Calculated properties

crystal  space group  functional  direction-averaged hole mass from HSE06 [m_e]
Cu2InAlTeS3  P1  HSE06 with spin-orbit coupling where it matters, averaged at 300 K, over all directions  0.83
AgAsS$_2$  R-3  HSE06 with spin-orbit coupling where it matters, averaged at 300 K, over all directions  1.85